Compound & Symmetry & Case & Theory & Cell volume per atom [A^3/atom] \\
\hline
triclinic ordered Sn$_{0.25}$Ge$_{0.75}$O & P1, #1 & (001) in-plane biaxial strain of +1.5% & rVV10 & 17.8 \\
monoclinic Al$_{3}$AsGaN$_{3}$ & Cm, #8 & - & DFT-r2SCAN & 13.1 \\